{"formula": "As₄Ga₄HgS(112̄0) surface", "sg": "No. 160", "case": "t_film = 6.0 Å", "xc": "HLE17", "computed direct gap E_g,dir [eV]": 1.464}
{"formula": "KRhTe₂ (potassium rhodium telluride)", "sg": "No. 160", "case": "(112̄0) surface plane, t_film = 6.1 Å", "xc": "HSE06", "computed direct gap E_g,dir [eV]": 0.425}
{"formula": "As₂Ga₂InSb(010) surface", "sg": "No. 8", "case": "t_film = 10.5 Å", "xc": "WC", "computed direct gap E_g,dir [eV]": 0.853}
{"formula": "Hf₂Pt₂InSb (hafnium platinum indium antimonide)", "sg": "No. 122", "xc": "r²SCAN", "computed direct gap E_g,dir [eV]": 1.014}
{"formula": "Cd₂S₂Te₃Zn₃(112̄0) surface", "sg": "No. 160", "case": "t_film = 4.2 Å", "xc": "HSE06", "computed direct gap E_g,dir [eV]": 3.121}
{"formula": "BaAgBiTe3", "sg": "P21/m", "case": "(010) surface, 6.8 Å film", "xc": "HLE16", "computed direct gap E_g,dir [eV]": 1.232}
{"formula": "Pb₂O₃ (lead oxide)", "sg": "No. 62", "xc": "HSE06", "computed direct gap E_g,dir [eV]": 1.304}
{"formula": "Ge₂SiSn", "sg": "No. 44", "xc": "HSE12", "computed direct gap E_g,dir [eV]": 0.460}